Ba$_4$InTe$_5$ (space group I4, #79) was studied in r2SCAN+rVV10 shifted to the HSE06 gap, where its refractive index at 589 nm (across c) equals 2.73 and its refractive index at 589 nm (along c) equals 2.36. Within r2SCAN, Fe$_2$IrPt$_2$ (space group Immm, #71) is found to have a mean Bader basin volume (Fe) of 9.6 Å³, a mean Bader basin volume (Ir) of 17.4 Å³ and a mean Bader basin volume (Pt) of 16.9 Å³.